Calculated properties

crystal & symmetry & case & method & remark & result \\
\hline
ordered Hf$_{0.2}$Ti$_{0.8}$C (001) & I4/m & 8.7 Å thick layer & DFT-HSE06 & - & density of electronic states g(E) within roughly 0.2 eV on either side of the Fermi level 0.121 states/eV per atom \\
La3Pt2NiZnSn2 & Amm2 & (010) surface, 19.4 Å film & DFT-HSE06 & - & density of electronic states g(E) within roughly 0.2 eV on either side of the Fermi level 0.528 states/eV per atom \\
SnHf$_2$ (001) & I4/mmm & 4.8 Å thick layer & rev-vdW-DF2 & - & density of electronic states g(E) within roughly 0.2 eV on either side of the Fermi level 1.462 states/eV per atom \\
Pb$_3$Au (101) & I-42m & 8.0 Å thick layer & DFT (LDA) & doubtful & density of electronic states g(E) within roughly 0.2 eV on either side of the Fermi level 0.450 states/eV per atom \\
PoSe3 & Im-3m & (001) surface, 8.8 Å film & DFT-r2SCAN & - & density of electronic states g(E) within roughly 0.2 eV on either side of the Fermi level 0.661 states/eV per atom \\
Zn$_3$NiPt (001) & C2/c & 8.6 Å thick layer & DFT-PBEsol & - & density of electronic states g(E) within roughly 0.2 eV on either side of the Fermi level 0.400 states/eV per atom \\
Sn$_4$NiPd (101) & P4/mmm & 14.6 Å thick layer & DFT-r2SCAN & - & density of electronic states g(E) within roughly 0.2 eV on either side of the Fermi level 0.420 states/eV per atom \\
CoTaZrSi$_2$ (100) & I-4m2 & 7.5 Å thick layer & HSE12s & - & density of electronic states g(E) within roughly 0.2 eV on either side of the Fermi level 0.368 states/eV per atom; spin polarization P close to the Fermi level 21.79 %; maximum local spin moment 1.999 μ_B \\
Ga$_2$Zn$_2$Ca$_2$Sr (11-20) & R-3m & 6.7 Å thick layer & DFT-HSE06 & - & density of electronic states g(E) within roughly 0.2 eV on either side of the Fermi level 0.652 states/eV per atom \\
CoNi2Au3Sn6 & C2/m & (100) surface, 6.3 Å film & HSE03 & doubtful & density of electronic states g(E) within roughly 0.2 eV on either side of the Fermi level 0.617 states/eV per atom \\
USi2 & I41/amd & (100) surface, 3.8 Å film & BEEF-vdW & - & density of electronic states g(E) within roughly 0.2 eV on either side of the Fermi level 3.137 states/eV per atom \\
ordered Ga$_{0.4}$Al$_{0.6}$ (10-11) & R-3m & 5.0 Å thick layer & r2SCAN+SOC & doubtful & density of electronic states g(E) within roughly 0.2 eV on either side of the Fermi level 0.337 states/eV per atom \\
GaNiHf (10-10) & P-62m & 17.6 Å thick layer & optB88-vdW & - & density of electronic states g(E) within roughly 0.2 eV on either side of the Fermi level 0.508 states/eV per atom \\
Cu$_5$Ge (100) & C2/m & 11.4 Å thick layer & DFT-r2SCAN & - & density of electronic states g(E) within roughly 0.2 eV on either side of the Fermi level 0.298 states/eV per atom \\
Pd7ZnSb2As2 & I4/mmm & (001) surface, 14.9 Å film & DFT-PBEsol & doubtful & density of electronic states g(E) within roughly 0.2 eV on either side of the Fermi level 0.465 states/eV per atom \\
PtNiGe2 & P21/m & - & DFT-r2SCAN & - & density of electronic states g(E) within roughly 0.2 eV on either side of the Fermi level 0.357 states/eV per atom \\